Simulation summary

Within DFT-LDA, Ni2MnGa in I4/mmm (pressure: 15 GPa) is found to have a net magnetic moment μ of 0.90 μB per atom. Measurements on Ni2MnGa (martensite) at ambient pressure find a saturation moment per atom of 1 μB (approximate, read from composition map).
Within PBEsol+U, Gd3Ag3Si2Ge in P-62m is found to have a net magnetic moment μ of 2.35 μB per atom.
MgLaIrGe2 in I-4m2 (under uniaxial strain of +1.2% in the [001] direction) was studied in r²SCAN, where its average lateral strain equals -0.354 %.
Ti3Mo in Imma was studied in r²SCAN, where its cell volume per atom equals 16.5 Å^3/atom.
Within r2SCAN+rVV10, SnHfMoS6 in P3m1 (pressure: 6 GPa) is found to have a calculated band gap of 0.00 eV.
Within SevenNet-l3i5 (machine-learned potential), ScPd6Bi in P4/mmm is found to have a Hill-averaged shear modulus G_H of 43.40 GPa, a Young's modulus (Voigt–Reuss–Hill average) of 118.3 GPa, a C11 of 213.7 GPa, a C12 of 93.43 GPa, a C13 of 123.5 GPa and a C33 of 184.2 GPa.
Within rVV10, VSnPtSe6 in Cm (spin polarisation off) is found to have a calculated band gap of 0.00 eV.
Within r2SCAN0, tetragonal AgGaS2 is found to have an optical absorption threshold at 10 per micron of 4.329 eV, a spectral reflectance at 589 nm of 16.49 %, a n at 589 nm of 2.368, an Im(ñ) at 589 nm of 0.000, a n at 193 nm of 2.901 and an Im(ñ) at 193 nm of 1.069. Experiment gives it a refractive index of 2.4 (chalcopyrite).
Ti3Pt3Si2Ge in P-6 was studied in HSE, where its calculated band gap equals 0.00 eV.
Cs2ScAgF6 in Fm-3m was studied in HSE, where its calculated lowest direct bandgap equals 5.912 eV and its hole eff. mass (directional harmonic avg.) equals 2.539 m₀.
U2Ni2In in P4/mbm ((001)-plane biaxial strain: +2.4%, cell clamped out of plane) was studied in PET-OMat-S (machine-learned potential), where its total energy per atom referenced to zero strain equals 15.14 meV atom⁻¹ and its mean in-plane stress σ_∥ (positive = tensile) equals 5.024 GPa.
D019 Mn3Ga in P63/mmc was studied in r²SCAN, where its net magnetic moment μ equals 2.66 μB per atom. Experimentally, Mn3Ga (P63/mmc) has a saturation moment per atom of 0.015 μB (Ni3Sn type (D0_19), 0 K, from saturation magnetization).